rVV10 predicts that SnTiSe₄ (space group C2/m, #12) has a shortest distance from Sn to its first shell of neighbours of 2.762 Å and a longest distance from Sn to its first shell of neighbours of 2.814 Å.

r2SCAN+D3(BJ) predicts that SnGe5P6 (space group Cm) has a shortest distance from Sn to its first shell of neighbours of 2.506 Å and a longest distance from Sn to its first shell of neighbours of 2.612 Å.